Calculated properties

1. bond scission of adsorbed BF3 that gives BF2* and F* on rhodium (211): harmonic transition-state theory on r2SCAN+rVV10//rev-vdW-DF2 (remark: the same calculation in rev-vdW-DF2 missed its lab check on barriers; the slab's lower magnetic state isn't used) log10 of the forward rate constant in s⁻¹ (200 °C) 6.0, log10 of the forward rate constant in s⁻¹ (300 °C) 6.9, log10 of the forward rate constant in s⁻¹ (400 °C) 7.6, log10 of the backward rate constant in s⁻¹ (300 °C, per site at unit coverages) 8.2, log10 of the reaction probability per collision from the gas (300 °C) -4.5
2. the reaction CH3CH2CH3* → CH3CH2CH2* + H* on Al-terminated θ-CuAl2(001): harmonic transition-state theory on RPBE//rev-vdW-DF2 (remark: the reactant is unbound in this method, so this means little) log10 of the forward rate constant in s⁻¹ (200 °C) -3.1, log10 of the forward rate constant in s⁻¹ (300 °C) -0.5, log10 of the forward rate constant in s⁻¹ (400 °C) 1.4
3. reaction TiCpCl2* + AlH3Cl* → TiHCpCl2* + AlH2Cl* on Al-terminated Al3Ti(110): harmonic transition-state theory on r2SCAN+rVV10//rev-vdW-DF2 (remark: the same calculation in rev-vdW-DF2 missed its lab check on barriers; may include the slab's own magnetism; only an estimate, as no saddle converged) log10 of the forward rate constant in s⁻¹ (200 °C, per site at unit coverages) 8.1, log10 of the forward rate constant in s⁻¹ (300 °C, per site at unit coverages) 9.0, log10 of the forward rate constant in s⁻¹ (400 °C, per site at unit coverages) 9.6, log10 of the backward rate constant in s⁻¹ (300 °C, per site at unit coverages) 7.5
4. acetylacetonate dissociation into CH3CCHC(CH3)O and O on the Al/Ni-terminated (110) surface of NiAl, acac: acetylacetonate: harmonic transition-state theory on RPBE//rev-vdW-DF2 log10 of the forward rate constant in s⁻¹ (200 °C) -1.3, log10 of the forward rate constant in s⁻¹ (300 °C) 0.9, log10 of the forward rate constant in s⁻¹ (400 °C) 2.5, log10 of the backward rate constant in s⁻¹ (300 °C, per site at unit coverages) 8.8
5. Ir(cyclo-C(CHCH3)CHCHCHCH)* → Ir* + cyclo-C(CHCH3)CHCHCHCH* on Ir(111): harmonic transition-state theory on rev-vdW-DF2 (remark: this method missed its lab check on barriers) log10 of the forward rate constant in s⁻¹ (200 °C) 0.7, log10 of the forward rate constant in s⁻¹ (300 °C) 2.7, log10 of the forward rate constant in s⁻¹ (400 °C) 4.2, log10 of the backward rate constant in s⁻¹ (300 °C, per site at unit coverages) 3.1
6. the reaction CCCC* → CCC* + C* on Al/Sc-terminated Al3Sc(111): harmonic transition-state theory on optB88-vdW//rev-vdW-DF2 (remark: the same calculation in rev-vdW-DF2 missed its lab check on barriers) log10 of the forward rate constant in s⁻¹ (200 °C) -0.6, log10 of the forward rate constant in s⁻¹ (300 °C) 1.9, log10 of the forward rate constant in s⁻¹ (400 °C) 3.6
7. reaction Hdmpd* → dmpd* + H* on Ru(10-15), Hdmpd: 2,4-dimethyl-1,3-pentadiene, dmpd: 2,4-dimethylpentadienyl: harmonic transition-state theory on RPBE//rev-vdW-DF2 log10 of the forward rate constant in s⁻¹ (200 °C) 9.9, log10 of the forward rate constant in s⁻¹ (300 °C) 10.4, log10 of the forward rate constant in s⁻¹ (400 °C) 10.7, log10 of the backward rate constant in s⁻¹ (300 °C, per site at unit coverages) 5.8, log10 of the reaction probability per collision from the gas (300 °C) 0.0
8. surface reaction Ni(CH3N(CH3)CH2CHN(CH3)CH3)(ads) → Ni(ads) + CH3N(CH3)CH2CHN(CH3)CH3(ads) on NiSi2(111) (Si termination): harmonic transition-state theory on rev-vdW-DF2 (remark: this method missed its lab check on barriers; an earlier saddle may be higher) log10 of the forward rate constant in s⁻¹ (200 °C) 4.2, log10 of the forward rate constant in s⁻¹ (300 °C) 5.8, log10 of the forward rate constant in s⁻¹ (400 °C) 7.0, log10 of the backward rate constant in s⁻¹ (300 °C, per site at unit coverages) 7.0
9. reaction MoO(acac)2* → MoO(acac)* + acac* on Mo(321), acac: acetylacetonate: harmonic transition-state theory on rev-vdW-DF2 (remark: this method missed its lab check on barriers) log10 of the forward rate constant in s⁻¹ (200 °C) 5.9, log10 of the forward rate constant in s⁻¹ (300 °C) 7.1, log10 of the forward rate constant in s⁻¹ (400 °C) 8.0, log10 of the backward rate constant in s⁻¹ (300 °C, per site at unit coverages) -5.2
10. reaction Ti(CH3CH(CH3)O)2* → Ti(CH3CH(CH3)O)* + CH3CH(CH3)O* on N/Ti-terminated TiN(100): harmonic transition-state theory on RPBE//rev-vdW-DF2 log10 of the forward rate constant in s⁻¹ (200 °C) -7.9, log10 of the forward rate constant in s⁻¹ (300 °C) -4.3, log10 of the forward rate constant in s⁻¹ (400 °C) -1.8, log10 of the backward rate constant in s⁻¹ (300 °C, per site at unit coverages) 8.8
11. reaction Al(CH3CH(CH2)CH3)(CH3)* → Al(CH3CH(CH2)CH3)* + CH3* on Al-terminated γ-TiAl(110): harmonic transition-state theory on optB88-vdW//rev-vdW-DF2 (remark: the same calculation in rev-vdW-DF2 missed its lab check on barriers) log10 of the forward rate constant in s⁻¹ (200 °C) 11.8, log10 of the forward rate constant in s⁻¹ (300 °C) 11.9, log10 of the forward rate constant in s⁻¹ (400 °C) 12.0, log10 of the backward rate constant in s⁻¹ (300 °C, per site at unit coverages) 10.3
12. breakdown of CHCHCH already adsorbed on copper (111) into C2H2* and CH*: harmonic transition-state theory on RPBE//rev-vdW-DF2 log10 of the forward rate constant in s⁻¹ (200 °C) -4.2, log10 of the forward rate constant in s⁻¹ (300 °C) -1.2, log10 of the forward rate constant in s⁻¹ (400 °C) 0.9, log10 of the backward rate constant in s⁻¹ (300 °C, per site at unit coverages) 6.8
13. bond scission in CH3C(C)CH2* to give CH2CC* and CH3* on a β-Mo2N(001) slab terminated by Mo and N atoms: harmonic transition-state theory on rev-vdW-DF2 (remark: this method missed its lab check on barriers) log10 of the forward rate constant in s⁻¹ (200 °C) 3.3, log10 of the forward rate constant in s⁻¹ (300 °C) 5.0, log10 of the forward rate constant in s⁻¹ (400 °C) 6.2
14. elementary step SiF* → F* + Si* on the Si-terminated NbSi2(10-12) slab: harmonic transition-state theory on RPBE//rev-vdW-DF2 (remark: the surface itself rearranges) log10 of the forward rate constant in s⁻¹ (200 °C) -2.2, log10 of the forward rate constant in s⁻¹ (300 °C) 0.4, log10 of the forward rate constant in s⁻¹ (400 °C) 2.2, log10 of the backward rate constant in s⁻¹ (300 °C, per site at unit coverages) 4.1
15. TaCl3(ads) → TaCl2(ads) + Cl(ads) on Al-terminated Al3Ta(110): harmonic transition-state theory on optB88-vdW//rev-vdW-DF2 (remark: the same calculation in rev-vdW-DF2 missed its lab check on barriers) log10 of the forward rate constant in s⁻¹ (200 °C) 9.2, log10 of the forward rate constant in s⁻¹ (300 °C) 9.8, log10 of the forward rate constant in s⁻¹ (400 °C) 10.3, log10 of the backward rate constant in s⁻¹ (300 °C, per site at unit coverages) 9.3, log10 of the reaction probability per collision from the gas (300 °C) 0.0
16. the reaction WI2* → WI* + I* on W(110): harmonic transition-state theory on RPBE//rev-vdW-DF2 (remark: a bond is so stretched that an adsorbate may be little more than its pieces; the path may not begin at the reactant's pose) log10 of the forward rate constant in s⁻¹ (200 °C) 8.3, log10 of the forward rate constant in s⁻¹ (300 °C) 9.0, log10 of the forward rate constant in s⁻¹ (400 °C) 9.5